## MnRh5Ir2 (#139)
DFT-r2SCAN results
elastic modulus c11: 431 GPa
elastic modulus c12: 193 GPa
elastic modulus c13: 179 GPa
elastic modulus c33: 402 GPa
elastic modulus c44: 180 GPa
elastic modulus c66: 200 GPa

## LuCu4Al8 (#139)
DFT-r2SCAN results
absorption cross section per particle volume (C_abs/V) for a small sphere immersed in water, 400 to 700 nm: 8.8 μm²/μm³
absorption cross section per particle volume (C_abs/V) for a small sphere immersed in water, 700 to 1350 nm: 3.1 μm²/μm³

## Ba4SbSe2 (#141)
r2SCAN+rVV10 results
5p orbital population per Ba atom (occupied states): 6.0
band center ε_5p − EF of occupied Ba states: -14.66 eV
5s orbital population per Sb atom (occupied states): 1.8
band center ε_5s − EF of occupied Sb states: -9.00 eV
5p orbital population per Sb atom (occupied states): 4.9
band center ε_5p − EF of occupied Sb states: -2.15 eV

## RbRh5S8 (#12)
DFT-r2SCAN results
enthalpy of formation: -0.7 eV per atom

## ZrTaCu (#129)
DFT-r2SCAN results
CIE 1976 lightness: 79
a* coordinate in CIELAB color space: -2
CIELAB b* (+ yellow, − blue): -1
chroma in the CIE L*a*b* colour space: 2

## Ag3Sc3HfSe8 (R-3m)
DFT-r2SCAN results
first-neighbor distance r(Hf–Se): 2.69 Å
first-neighbor distance r(Sc–Se): 2.72 Å
first-neighbor distance r(Ag–Se): 2.88 Å

## Rb3KAg2H6 (#164)
DFT-r2SCAN results
1s orbital population per H atom (occupied states): 1.5
H 1s-band center vs. VBM (occupied states): -1.83 eV

## Bi2MnTe4 (manganese bismuth telluride) (#12)
r2SCAN+rVV10 results
Mn spin moment magnitude (with SOC): 4.39 μB

## NaCaNpCl6 (#163)
r2SCAN+rVV10 shifted to the HSE06 gap results
long-wavelength refractive index: 1.68
electronic part of the relative permittivity (εel): 2.81
optical constant n at 589 nm: 1.70
optical birefringence (λ → ∞): 0.049
optical anisotropy Δn (589 nm): 0.056
Abbe value: 43

## La2NiPt4Ga3 (#115)
DFT-r2SCAN results
imaginary part of the dielectric constant due to interband transitions at 3 eV: 9.1
imaginary part of the dielectric constant due to interband transitions at 5 eV: 8.3

## La2NiIn8 (P4/mmm)
DFT-r2SCAN results
unscreened free-electron (Drude) plasma energy: 4.53 eV
smallest eigenvalue of the unscreened plasma frequency tensor: 3.32 eV
first (lowest) plasmon energy: 12.05 eV
plasmonic quality factor −ε1/ε2 at 633 nm: 0.40
total solar absorptance of an opaque surface: 32 %
luminous transmittance of a 10 nm thick film: 18 %

## LaAu2In (#194)
DFT-r2SCAN results
mean atomic volume: 24 Å³ per atom

## Mn3Si5 (#118)
DFT-r2SCAN results
net magnetic moment μ: 0.1 μ_B/atom

## SrCaZnAl (#216)
DFT-r2SCAN results
average Bader charge of Sr: 1.23 e
average Bader charge of Ca: 1.31 e
average Bader charge of Zn: -1.02 e
average Bader charge of Al: -1.51 e

## LaMn2Si2 (#74)
DFT-r2SCAN results
enthalpy of formation: -0.5 eV per atom

## MgMn2(BO3)2 (#148)
r2SCAN+U results
incompressibility: 137 GPa